Ag2PdSn4 [#12]
functional: OFR2
formation energy from the elements: -0.12 eV/atom

FePt4Zr [#216]
functional: r²SCAN
formation energy from the elements: -0.47 eV/atom

Ca6P5Sb [#157]
functional: GAM
formation energy from the elements: -0.62 eV/atom

Mo3Se8V [#25]
functional: r2SCAN+rVV10
formation energy from the elements: -0.76 eV/atom

HfTaW4 [#12]
functional: r²SCAN
formation energy from the elements: -0.04 eV/atom

C3Si4Sn3 [#160]
functional: PET-OMat-S (machine-learned potential)
formation energy from the elements: 0.57 eV/atom

YAgCd [C2/m]
functional: PET-OMAD-S (machine-learned potential)
formation energy from the elements: -0.33 eV/atom

ScSbSe3 [P21/m]
functional: vdW-DF3-opt2
remark: doubtful: it includes the strain energy of another functional's geometry
formation energy from the elements: -0.98 eV/atom